DFT results

## LaGaTe2 [Pmc21]
HISS results
transverse wave speed c$_{T}$ in a polycrystalline solid: 2.305 km/s
elastic-constant Debye temperature T$_{D}$: 246.4 K

## SnAlLa$_{2}$ [#38]
HSE06 results
transverse wave speed c$_{T}$ in a polycrystalline solid: 2.385 km/s
elastic-constant Debye temperature T$_{D}$: 251.4 K

## LiAgGa2Te4 [I-4]
PET-OMAD-S (machine-learned potential) results
transverse wave speed c$_{T}$ in a polycrystalline solid: 1.687 km/s
elastic-constant Debye temperature T$_{D}$: 181.8 K

## Hg3STeSe [#9]
PBEsol results
transverse wave speed c$_{T}$ in a polycrystalline solid: 1.345 km/s
elastic-constant Debye temperature T$_{D}$: 146.4 K

## Mn4Fe2Si5Ge [Imm2]
SevenNet-0 (machine-learned potential) results
transverse wave speed c$_{T}$ in a polycrystalline solid: 2.993 km/s
elastic-constant Debye temperature T$_{D}$: 418.4 K

## AlTi$_{3}$ [#59]
PBEsol results
transverse wave speed c$_{T}$ in a polycrystalline solid: 3.845 km/s
elastic-constant Debye temperature T$_{D}$: 504.0 K
measured: Ti0.75Al0.25 (alloy, α2): Debye temperature = 495 K (calorimetric, low-temperature calorimetry)

## Mg$_{4}$STe$_{2}$Se [#6]
PBEsol results
transverse wave speed c$_{T}$ in a polycrystalline solid: 2.025 km/s
elastic-constant Debye temperature T$_{D}$: 221.8 K

## Pb4Se2TeS [Cm]
PET-OMAD-S (machine-learned potential) results
transverse wave speed c$_{T}$ in a polycrystalline solid: 1.691 km/s
elastic-constant Debye temperature T$_{D}$: 182.9 K

## NaCd2InSe3S [Cm]
PBEsol results
transverse wave speed c$_{T}$ in a polycrystalline solid: 1.558 km/s
elastic-constant Debye temperature T$_{D}$: 172.1 K

## PtMg$_{2}$O$_{4}$ [#65]
PBEsol results
transverse wave speed c$_{T}$ in a polycrystalline solid: 3.208 km/s
elastic-constant Debye temperature T$_{D}$: 475.9 K

## B$_{5}$N$_{3}$PAs [#44]
PBEsol results
transverse wave speed c$_{T}$ in a polycrystalline solid: 7.271 km/s
elastic-constant Debye temperature T$_{D}$: 1178 K

## CdSb2 [Pna21]
LDA results
transverse wave speed c$_{T}$ in a polycrystalline solid: 1.751 km/s
elastic-constant Debye temperature T$_{D}$: 179.7 K

## PdNi$_{3}$Fe$_{2}$ [#123]
PBEsol results
transverse wave speed c$_{T}$ in a polycrystalline solid: 3.098 km/s
elastic-constant Debye temperature T$_{D}$: 457.8 K

## Zn$_{3}$LiRbO$_{4}$ [#8]
PBEsol results
transverse wave speed c$_{T}$ in a polycrystalline solid: 2.816 km/s
elastic-constant Debye temperature T$_{D}$: 403.2 K

## Sn$_{2}$Cs$_{2}$Te$_{5}$S [#1]
PET-OMat-S (machine-learned potential) results
transverse wave speed c$_{T}$ in a polycrystalline solid: 1.019 km/s
elastic-constant Debye temperature T$_{D}$: 95.70 K

## Rh$_{2}$FeZr$_{3}$ [#123]
PBEsol results
transverse wave speed c$_{T}$ in a polycrystalline solid: 1.971 km/s
elastic-constant Debye temperature T$_{D}$: 260.3 K